DFT results

Task: estimate the B3LYP result for Ti2Pt2GeSi (R3m).
Answer: calculated energy gap 2.07 eV

Task: estimate the hybrid DFT (HSE06) result for Ca2PdRh (Fm-3m) (cell parameters taken from Ca2PdAu) (remark: doubtful).
Answer: average Fermi velocity 8.235 10⁵ m/s

Task: estimate the r2SCAN+D3(BJ) result for AlGa2AsO7 (Cm).
Answer: ⟨ε∞⟩ 3.283 and static refractive index n(0) averaged over directions 1.812

Q: What does PET-MAD-S 1.6 (machine-learned potential) give for Cs3TlF4 (R3m) (+1% biaxial strain parallel to (0001)) (remark: without LO-TO splitting)?
A: The maximum zone-center phonon frequency (no LO-TO splitting) is 222 cm^-1.

Q: What does DFT (r2SCAN) give for Rb2MnBr4 (I4/mmm) (remark: not the ground state)?
A: The net spin moment is 0.71 μB per atom.

Task: estimate the DFT (r2SCAN) result for BaMg2AgZn (I4mm).
Answer: E_form -0.18 eV atom⁻¹

Task: estimate the PET-MAD-S 1.6 (machine-learned potential) result for ZrNbN2 (P-6).
Answer: cell volume per atom 12.3 Å³ per atom

Q: What does DD-r2SCANH give for AlAsO4 (Cmcm)?
A: The calculated minimum direct band gap is 6.982 eV.